| Compound | System | Functional | Remark | Result |
|---|---|---|---|---|
| amorphous Ga-Zn oxide (Ga:Zn = 1:1) | Zn atom (bonded to 4 O; 2.28 Å from the defect) at an O vacancy holding two H (charge +2; as one H on metal and a hydroxyl; the missing O was bonded to 2 Ga and 1 Zn; nearest metals Ga at 1.7 Å, Ga at 1.9 Å, Zn at 2.3 Å, Zn at 2.7 Å and Ga at 3.4 Å) | r²SCAN | such values missed their lab check; a learned potential made the glass | C_Q(⁶⁷Zn) 29.9 MHz; η (EFG) 0.38 |
| amorphous InGaZnO4 with 6.9 OH per nm² | band of the O-H stretch of OH bonded to Hf and In (one mode per cell) at the reacting site after the step O-HfCl3* + H2O → O-HfCl2(OH)* + HCl (earlier: HfCl4 binds at O-H and loses Cl as HCl), 1.2 nm² cell | rev-vdW-DF2 | such values missed their lab check in r2SCAN+rVV10; one small patch, and a learned potential made the glass; other bonds also changed, which the equation doesn't show; the product may have lower forms | ν̃_harm 3631 cm^-1 |